Computed values

r2SCAN+rVV10 gives K2NbBr2Cl4 (space group C2/m, No. 12) a formation energy of -1.81 eV/atom.